Calculated properties

1. unsupported 6-cation-layer (010) slab cleaved from ferroelectric o-ZrO2 (Pca21), polar axis: c, adsorbed HCl: 2 per face, cell area: 27 Å²: r2SCAN+rVV10 (remark: not checked against measurements) average bond distance of surface chlorine coordinated by 1 cation 2.41 Å, mean Bader charge on surface chlorine atoms coordinated to 1 cation -0.63 e, ⟨dM–O⟩ for surface μ_4-O 2.19 Å, mean Bader charge qB of μ_4-O at the surface -1.34 e, ⟨M–OH⟩ bond length for surface OH shared by 2 metal centers 2.18 Å, Bader group charge averaged over surface OH species with 2-fold cation coordination -0.68 e